Calculated properties

We ran r2SCAN on Al4InN5 (space group #82) and found that its energy of formation is -1.27 eV per atom.